formula & symmetry & case & functional & result \\
\hline
Hg2SiGePAs3 & P1 & - & PET-OMat-S (machine-learned potential) & bulk modulus 57 GPa \\
tetragonal Ti$_{2}$SiC & P4/mmm & -1% [100] uniaxial strain & hybrid DFT (HSE06) & volume 13 Å³ per atom \\